With r²SCAN+rVV10, we obtain for the reaction O-[C3H9Si]* + Ta(NMe2)5 → O-Ta(NMe2)4* + [C3H9Si]NMe2 (Ta(NMe2)5 = pentakis(dimethylamido)tantalum) at a full inhibitor layer of (dimethylamino)trimethylsilane (bound by SiMe3(NMe2) + H* → SiC3H9* + C2H7N; 0.7 per nm²) on model SiOCH: methylated a-SiO$_2$, 2.8 Si-CH$_3$ nm⁻², 1.4 OH nm⁻² (slab cell with a surface area of 1.45 nm²) (remark: not checked against measurements; one patch of a glass that a learned potential made; the separated products may be too high; the slab may have a lower form) a ΔE$_r$ for non-interacting reactants going to non-interacting products of -0.42 eV.
With RPBE//r²SCAN+rVV10, we obtain for the etch step *Co + *Br → CoBr(g) (the Co is an adatom, and takes Br from the terrace) on Co(0001) at a terrace loading of 1.2 Br/nm² (A = 0.84 nm² per surface cell) (remark: not checked against measurements; the product is barely a minimum) a reaction energy with the adsorbed products as the final state of 0.23 eV.
With r²SCAN on r²SCAN+rVV10 geometries, we obtain for the reaction Si-N + HBr → Si-Br + H-N of one molecule with one Si-N bond in amorphous Si2N2O (at one 1.72 Å bond picked for a low transition state, with the attacked Si bonded to 1 O and 3 N, and the leaving N to 3 Si at angles of 87° and 122° to the bond) (remark: the same calculation in r2SCAN+rVV10 missed its lab check on reaction energies; a learned potential made the glass; the attacked bond doesn't fully break) a reaction energy relative to the gas-phase molecule and the pristine glass (negative = exothermic) of 0.81 eV.
Calculations on the reaction PH3(g) → PH2* + H* (dissociative adsorption) at neighbouring atoms of two dimers in one row (bare Si and bare Si) on clean Si(001)-(2×1) (lateral cell area of 2.36 nm²) with HSE06-D3(BJ)//r²SCAN+rVV10 (remark: not checked against measurements; the path was followed in a higher electronic state) yield an overall reaction energy, from the separated reactants to the product of -2.24 eV.